Computed values

When PTeSe3 in P2_1/c is calculated with r2SCAN+rVV10, the max. phonon frequency is 495 1/cm, the centroid of the phonon DOS is 165 1/cm, the Debye temperature from the mean phonon frequency is 317 K, the widest phononic band gap is 123 1/cm, the E_ZPE is 30.8 meV atom⁻¹ and the cV(298 K) is 0.291 J/(g K).